1. K(NH3)2NH2 (100) surface in #20, top layer half a plane of K, then 2 H, from the bulk band edges: HSE06 electron affinity χ -0.18 eV